Calculated properties

| crystal | case | functional | remark | standard ΔG at 25 °C [kJ/mol] |
|---|---|---|---|---|
| aqueous conversion of [Nb(O2)3(H2O)2]⁻ (dodecahedral, singlet, ligand bound by 6 O) to [Nb(O2)3(H2O)]⁻ (capped octahedral, singlet, ligand bound by 6 O) | balanced by liquid water; ligand, in any protonation state: peroxide | ωB97M-V/SMD//B3LYP-D4 with 12 explicit outer waters and a learned potential's vibrations | not checked against measurements; unsure by about 10 kJ/mol | 9.0 |